| compound | space group | functional | result |
|---|---|---|---|
| MnPd2Au9 | P4/mmm, No. 123 | r2SCAN | nearest neighbours (Au–Au) 2.87 Å; nearest neighbours (Mn–Au) 2.87 Å; nearest neighbours (Pd–Au) 2.87 Å |
| Li2TlPSe4 | I-42m, No. 121 | r2SCAN+rVV10 | nearest neighbours (P–Se) 2.21 Å; nearest neighbours (Li–Se) 2.63 Å; nearest neighbours (Tl–Se) 3.25 Å |
| Sr6Au5As | Immm, No. 71 | r2SCAN | nearest neighbours (Sr–Au) 3.23 Å; nearest neighbours (Sr–As) 3.25 Å |
| Rb2Tb2NpS6 | C2/m, No. 12 | r2SCAN+rVV10 | nearest neighbours (Np–S) 2.70 Å; nearest neighbours (Tb–S) 2.75 Å; nearest neighbours (Rb–S) 3.33 Å |